Simulation summary

Hf0.5Zr0.5O2 (polar orthorhombic, Pca2_1) co-doped with La on 6.25% and Ti on 3.12% of cation sites, with charge-compensating vacancies on 1.56% of the O sublattice, stress-free, one quasi-random Zr15Hf14La2TiO63 cell, uniform polarization reversal through the tetragonal structure / r²SCAN+rVV10 / mean displacement of the anion sublattice relative to the cation sublattice 0.521 Å / effective charge per anion over the polarization reversal path -1.96 e
hydroxylated anatase TiO2(001) at 4.7 terminal OH per 100 Å² after adsorbing 0.8 HCl per 100 Å², 1.28 nm² cell / r²SCAN+rVV10 (remark: a rebuilt layer, which a real surface needn't reach; from a provisional projection) / mean H-O ICOHP for added H bonded to 1 O -9.38 eV / ICOBI bond index of the H–O bonds, averaged over added H with O coordination number 1 0.78
O-vacancy defect near the interface of an amorphous Al2O3 film on amorphous InGa3Zn2O8, 2.8 Å into the amorphous InGa3Zn2O8 from interface 2, at a site bonded to 3 Ga + 1 Zn / HISS (remark: one site in one model; shallow levels aren't counted; a lower structure may be missing) / stable defect charge from VBM to CBM of amorphous InGa3Zn2O8 2 e
tetragonal (P42/nmc) Hf0.5Zr0.5O2 with La on 6.25% of the cation sites and compensating vacancies on 1.56% of the O sites, clamped to the polar phase's (111) plane at -1% biaxial strain, in its own lowest orientation, one quasi-random Hf15Zr15La2O63 cell / r²SCAN (remark: not checked against measurements; the tetragonal cell is distorted, and is tetragonal only on average) / mean high-frequency relative permittivity 4.81
(111) face of TiN with a full O adlayer, one-third H-capped, occupying the positions of the missing next N layer, C atom (bonded to 3 C) of intact adsorbed benzaldehyde, coverage 1.08 per nm² / r²SCAN ΔSCF on r²SCAN+rVV10 geometries (remark: not checked against measurements; an idealized termination; a bond of the surface opens) / core-level C 1s binding-energy shift (relative to C bonded to 3 C in gaseous benzaldehyde, after adding the adsorbate-free surface's work function) -2.50 eV / initial-state part of the C 1s shift (relative to C bonded to 3 C in gaseous benzaldehyde, after adding the adsorbate-free surface's work function) -0.81 eV / final-state (screening) part of the C 1s shift (relative to C bonded to 3 C in gaseous benzaldehyde, after adding the adsorbate-free surface's work function) -1.69 eV
SiHCl2/δ-Ni2Si(100) (Ni-terminated, axes b < a < c) / RPBE//rev-vdW-DF2 (remark: the same calculation in rev-vdW-DF2 missed its lab check) / E_f [HCl(g)/SiH4(g)/H2(g) reference] -2.33 eV
Cu [Fm-3m], foreign W atom on the (111) crystal face, unreconstructed, with the A step (close-packed, with a square microfacet), on the vicinal (557) surface with terraces 12.4 Å wide, one W per 7.6 Å of step, with W as an adatom on the terrace / RPBE on rescaled PBEsol geometries / μ(W) 2.7 Bohr magnetons
Al3Pt2 [P-3m1], exchange of a host Pt atom with a neighboring Pt vacancy, 4.21 Å jump with fractional vector 1, 1, 0 / r²SCAN + a wind-force scattering model (remark: this method missed its lab check; its sign is often wrong in transition metals; the jump passes through an intermediate minimum) / electron-wind parameter K = ρZ_wind for I ∥ jump vector, counted negative when the wind drives the atom along the electron flow -488 μΩ·cm
zircon-type HfSiO4, O-site F (F_O), charge +1 / r²SCAN (remark: such values missed their lab check, which had only other elements; the frozen core may make Hf's shifts 10 to 20% too large) / initial-state Hf 4f core-level binding energy shift relative to the pristine crystal for an atom 2.3 Å from the defect center 0.58 eV / initial-state Hf 4f core-level binding energy shift relative to the pristine crystal for an atom 2.5 Å from the defect center 0.51 eV
wurtzite Al0.67Sc0.33N with P on 8.33% of the anion sites, stress-free, one quasi-random Al32Sc16P4N44 cell, lowest unconstrained path found for polarization reversal in 48 formula units / LDA (remark: not checked against measurements) / activation barrier for ferroelectric switching 57.4 meV per formula unit
ilmenite CaSnO3, stress-free, space group R-3 / r²SCAN+rVV10 (remark: not checked against measurements; the ilmenite-type cell's phonons weren't tested) / average bond length at the Ca sites 2.344 Å / Ca effective coordination number 5.8 / average bond length at the Sn sites 2.083 Å / Sn effective coordination number 5.9
gaseous GeCl2(py)⁺, doublet, cation of: dichloro(pyridine)germanium / ωB97X-D3(BJ) / net Hirshfeld charge on the Ge atom 0.49 e / Hirshfeld partial charge on each chlorine atom -0.03 e / Hirshfeld charge on the pyridine ligand 0.57 e / Hirshfeld Nα − Nβ for the Ge atom 0.61 / Hirshfeld spin on each Cl 0.15 / Hirshfeld spin population on the pyridine ligand 0.10
the gas-phase dissociative electron attachment e⁻ + GaMe2(CH2Ph) → GaMe(CH2Ph)⁻ + CH3 / PBE0-D3(BJ)//ωB97X-D3(BJ) (remark: not checked against measurements) / thermodynamic energy threshold E_thr at 0 K 1.79 eV
gas-phase dissociative ionization e⁻ + LaH(NHMe)2 → La(NHMe)2 + H⁺ + 2 e⁻ / PBE0-D3(BJ)//ωB97X-D3(BJ) (remark: not checked against measurements) / thermodynamic energy threshold E_thr at 0 K 16.40 eV
gas-phase dissociative electron attachment e⁻ + Nb(OEt)5 → Nb(OEt)4 + OEt⁻ / r²SCAN-D4//ωB97X-D3(BJ) (remark: not checked against measurements) / thermodynamic energy threshold E_thr at 0 K 2.34 eV
gas-phase reaction Al(dmap)Cl2 → Al(dmap)Cl + Cl, dmap: 1-dimethylamino-2-propoxide / a collision-limit estimate on r²SCAN-D4//PBE0-D3(BJ) with Lindemann falloff (remark: not checked against measurements) / upper bound on the rate constant as log10(k/s⁻¹), 300 °C, 100 Pa N2 -29.9
gas-phase reaction Al(N(CH3)2)2(Me-amd) → Al(CH3NCH2)(N(CH3)2)(Me-amd) + H, Me-amd: N,N'-dimethylacetamidinate / rev-vdW-DF2//PBE0-D3(BJ) (remark: not checked against measurements) / enthalpy of reaction at 298 K 361.0 kJ/mol
first transition state in the aqueous cleavage of the Sn-O bond of Sn(OH)3-OGa(OH)2(H2O) (a cluster model of an oxide of In, Ga, Zn or Sn, such as IGZO or ITO) by HCl, 3 further explicit waters, etchant at 1 mol/L, its parts already together, a path on which the metal first binds the new group; at this point: Sn-Cl forms / ωB97M-V/SMD//B3LYP-D4 / Sn-O WBO (bond to leaving group) 0.71 / intrinsic atomic orbital (IAO) charge on the Sn center 1.92 e / leaving O atom charge (IAO) -1.01 e / Wiberg bond index (WBI) for the incipient Sn–Cl bond 0.17
reaction Ni(iPr-dad)* → Ni(CH3CH(CH3)NCHCNCH(CH3)CH3)* + H* on Si-terminated NiSi2(111), iPr-dad: 1,4-diisopropyl-1,4-diazabutadiene / r²SCAN+rVV10//rev-vdW-DF2 (remark: the same calculation in rev-vdW-DF2 missed its lab check) / Ea from the adsorbed reactant 1.25 eV
amorphous In-Ga-Zn oxide (In:Ga:Zn = 1:3:6), Zn atom (bonded to 4 O; 3.19 Å from the defect) at interstitial H (charge +1; as a hydroxyl; nearest metals Zn at 2.5 Å, In at 2.5 Å, Zn at 2.8 Å, In at 2.8 Å and Zn at 2.8 Å) / LAK on r²SCAN geometries (remark: such values missed their lab check; a learned potential made the glass) / electric quadrupole interaction constant C_Q(⁶⁷Zn) -15.0 MHz
dissociation step *CH3C(C)CH → *CH3CC + *CH on the (110) facet of CoAl terminated by both Al and Co / r²SCAN+rVV10//rev-vdW-DF2 (remark: the same calculation in rev-vdW-DF2 missed its lab check; the slab's lower magnetic state isn't used) / Ea from the adsorbed reactant 0.62 eV
Mo(110) slab, initially bare, with Br surface coverage of 4.8 atoms per square nanometre, reaction HBr(g) → Br(surface) + 1/2 H2(g), 0.84 nm² cell / RPBE//r²SCAN+rVV10 (remark: r2SCAN+rVV10 missed its lab check) / coverage-averaged reaction energy, 0 → this coverage -1.84 eV
amorphous Al2O3 with 7.2 OH/nm², reaction C6H6O3P* + H* → PhPO3H2 at a full inhibitor layer of phenylphosphonic acid (bound by PhPO3H2 + OH* → PC6H6O3* + H2O; 3.6 per nm²), 1.11 nm² cell / HSE06-D3(BJ)//r²SCAN+rVV10 (remark: r2SCAN+rVV10 missed its lab check on layers' densities and losses; one patch of a glass that a learned potential made; the saddle may be that of another motion; the slab has a lower form) / kinetic barrier 1.74 eV
adsorbed WOCl4 on β-Si3N4(0001) with surface densities of 6.0 nm⁻² NH2 and 6.0 nm⁻² NH, coverage 0.67 per nm², intact / RPBE-D3//r²SCAN+rVV10 (remark: not checked against measurements; the gap nearly closes, so it's sensitive to the cell and method) / adsorption energy E_ads (negative = exothermic) -1.25 eV